Calculated properties

B2H6 adsorbed on amorphous HfO2 with 6.7 OH/nm² (1.19 nm² periodic slab model) was studied in transition-state theory on optB88-vdW//r²SCAN+rVV10 (remark: not checked against measurements; one patch of a glass that a learned potential made), where its Arrhenius activation energy of molecular desorption (250 °C) equals 0.51 eV, its log10 of the rate constant of molecular desorption in s⁻¹ (150 °C) equals 9.1, its log10 of the rate constant of molecular desorption in s⁻¹ (250 °C) equals 10.3, its log10 of the rate constant of molecular desorption in s⁻¹ (350 °C) equals 11.1 and its log10 of the rate constant of molecular desorption in s⁻¹ (450 °C) equals 11.6.